DFT results

Task: estimate the LAK result for LuB4 (P4/mbm) (crystal structure from r2SCAN).
Answer: ρ₀λ product along a (constant mean free path approximation) 40.7 ×10⁻¹⁶ Ω m², resistivity–mean free path product for transport along c, constant-λ approximation 17.9 ×10⁻¹⁶ Ω m² and ρ·λ (constant-MFP model, with ρ taken as 3/Tr σ) 28.6 ×10⁻¹⁶ Ω m²

Q: What does r2SCAN with spin–orbit coupling give for Zr3Pd4 (R-3) (crystal structure from r2SCAN)?
A: The ρ₀λ product along a (constant mean free path approximation) is 27.0 ×10⁻¹⁶ Ω m², the resistivity–mean free path product for transport along c, constant-λ approximation is 15.1 ×10⁻¹⁶ Ω m² and the ρ·λ (constant-MFP model, with ρ taken as 3/Tr σ) is 21.4 ×10⁻¹⁶ Ω m².

Task: estimate the r2SCAN with spin–orbit coupling result for YAl2Ge2 (P-3m1) (crystal structure from r2SCAN).
Answer: ρ₀λ product along a (constant mean free path approximation) 12.9 ×10⁻¹⁶ Ω m², resistivity–mean free path product for transport along c, constant-λ approximation 91.1 ×10⁻¹⁶ Ω m² and ρ·λ (constant-MFP model, with ρ taken as 3/Tr σ) 18.0 ×10⁻¹⁶ Ω m²

Task: estimate the HSE06 result for B20 AuBe (crystal structure from r2SCAN).
Answer: ρ₀λ product (constant mean free path approximation) 13.9 ×10⁻¹⁶ Ω m²

Task: estimate the PBEsol result for HfCuSiAs (P4/nmm) (r2SCAN structure).
Answer: ρ₀λ product along a (constant mean free path approximation) 22.4 ×10⁻¹⁶ Ω m², resistivity–mean free path product for transport along c, constant-λ approximation 64.3 ×10⁻¹⁶ Ω m² and ρ·λ (constant-MFP model, with ρ taken as 3/Tr σ) 28.6 ×10⁻¹⁶ Ω m²

Task: estimate the HSE06 result for LiSr2Ge3 (Fddd) (structure optimized with r2SCAN, axes chosen so that c > b > a) (remark: its Fermi surface is small, so slight doping could change this greatly).
Answer: ρ₀λ product along a (constant mean free path approximation) 196 ×10⁻¹⁶ Ω m², ρλ along the b axis at constant λ 109 ×10⁻¹⁶ Ω m², resistivity–mean free path product for transport along c, constant-λ approximation 229 ×10⁻¹⁶ Ω m² and ρ·λ (constant-MFP model, with ρ taken as 3/Tr σ) 161 ×10⁻¹⁶ Ω m²

Q: What does HSE06 give for Y3SnC (Pm-3m) (crystal structure from r2SCAN)?
A: The ρ₀λ product (constant mean free path approximation) is 22.0 ×10⁻¹⁶ Ω m².

Task: estimate the r2SCAN result for Li2AuIn (F-43m) (crystal structure from r2SCAN).
Answer: ρ₀λ product (constant mean free path approximation) 9.84 ×10⁻¹⁶ Ω m²

Task: estimate the r2SCAN with spin–orbit coupling result for ScRh3 (Pm-3m) (r2SCAN structure).
Answer: ρ₀λ product (constant mean free path approximation) 7.60 ×10⁻¹⁶ Ω m²

Q: What does LAK give for BaPt2Cd4 (P42/mnm) (crystal structure from r2SCAN)?
A: The ρ₀λ product along a (constant mean free path approximation) is 21.5 ×10⁻¹⁶ Ω m², the resistivity–mean free path product for transport along c, constant-λ approximation is 13.4 ×10⁻¹⁶ Ω m² and the ρ·λ (constant-MFP model, with ρ taken as 3/Tr σ) is 17.9 ×10⁻¹⁶ Ω m².

Task: estimate the r2SCAN with spin–orbit coupling result for YRh3 (P63/mmc) (crystal structure from r2SCAN).
Answer: ρ₀λ product along a (constant mean free path approximation) 12.0 ×10⁻¹⁶ Ω m², resistivity–mean free path product for transport along c, constant-λ approximation 17.6 ×10⁻¹⁶ Ω m² and ρ·λ (constant-MFP model, with ρ taken as 3/Tr σ) 13.5 ×10⁻¹⁶ Ω m²

Q: What does r2SCAN with spin–orbit coupling give for Mo2Ni6P3 (Pmmn) (r2SCAN structure, axes a < c < b)?
A: The ρ₀λ product along a (constant mean free path approximation) is 17.3 ×10⁻¹⁶ Ω m², the ρλ along the b axis at constant λ is 31.4 ×10⁻¹⁶ Ω m², the resistivity–mean free path product for transport along c, constant-λ approximation is 24.1 ×10⁻¹⁶ Ω m² and the ρ·λ (constant-MFP model, with ρ taken as 3/Tr σ) is 22.9 ×10⁻¹⁶ Ω m².